Simulation summary

Within PBEsol ΔSCF on r2SCAN+rVV10 geometries, a W atom (in C5O5W; bonded to 5 C, and to O of the surface) of reacted W(CO)6 (split into C5O5W (on Mo and O) and CO (on Mo)) on 0.5 ML O(3-fold hollow)/Mo(110)-(2×1) (adsorbed at a surface density of 0.89 × 10¹⁴ per cm²) (remark: its lab check passed, but had no case like this; its calibration, in a metal, may not carry over; other products may be lower; less sure for a transition metal in a compound) is found to have a core-level W 4f7/2 binding energy (from the Fermi level, calibrated to one measured line) of 31.45 eV.

Ag (Fm-3m) (in shear on (111) along [11-2], other stresses relaxed) was studied in r2SCAN, where its strain energy (at 17.5% shear strain) equals 17.8 meV/atom and its strain energy (at 21% shear strain) equals 22.2 meV/atom.

the gas-phase electron-impact dissociative ionization e + NbCl<sub>5</sub>(AsH<sub>3</sub>) → NbCl<sub>4</sub>(AsH<sub>3</sub>)⁺ + Cl + 2e was studied in PBE0-D3(BJ)//ωB97X-D3(BJ) (remark: not checked against measurements), where its thermochemical threshold energy at 0 K equals 10.33 eV.

GaEt3 adsorbed on fluorinated monoclinic HfO2(001), with 7.6 bridging F per nm² (coverage 0.95 per nm², intact) was studied in r2SCAN+rVV10 (remark: not checked against measurements; one of several forms of this termination; the surface is metastable, as it has a lower form), where its adsorption energy (negative if bound) equals -1.45 eV.

An O atom (bonded to 4 Zn; 3.45 Å from the defect) at an O vacancy holding two H (charge +2; as one H on metal and a hydroxyl; the missing O was bonded to 1 In, 1 Ga and 2 Zn; nearest metals Ga at 1.8 Å, Zn at 2.1 Å, In at 2.3 Å, Zn at 2.5 Å and Zn at 3.3 Å) in amorphous InGaZnO4 (cooled at 270 K/ps) was studied in r2SCAN (remark: such values missed their lab check; a learned potential made the glass), where its quadrupole coupling C_Q of ¹⁷O equals 4.09 MHz and its field-gradient asymmetry η equals 0.53.

the gas-phase electron-impact dissociative ionization e + Cu(NH<sub>2</sub>)<sub>2</sub> → Cu(NH<sub>2</sub>)⁺ + NH<sub>2</sub> + 2e was studied in ωB97M-V//ωB97X-D3(BJ) (remark: not checked against measurements; the double hybrid and the other functionals disagree), where its thermochemical threshold energy at 0 K equals 10.53 eV.

perovskite BaZrO<sub>3</sub> with 4 Ba replaced by Ca in a supercell of 8 formula units (one quasi-random atomic arrangement, vanishing stress tensor, symmetry Pm, pseudo-cubic axes a, b, c from shortest to longest) was studied in PBEsol on r2SCAN+rVV10 geometries (remark: not checked against measurements), where its mean Born effective charge of Zr along a equals 5.97 e, its mean Born effective charge of Zr along b equals 5.85 e, its mean Born effective charge of Zr along c equals 5.97 e, its mean Born effective charge of O along a equals -2.86 e, its mean Born effective charge of O along b equals -2.81 e and its mean Born effective charge of O along c equals -2.88 e.

The reaction Mg* + Al(CH3)3(g) → [1 Al in Mg's place, with 1 CH3 adsorbed]* + Mg(CH3)2(g) at a top Mg atom (originally bonded to 5 O) on bare MgO(100) (1.41 nm² cell) was studied in r2SCAN+rVV10 (remark: not checked against measurements), where its reaction energy of the conversion equals 1.16 eV.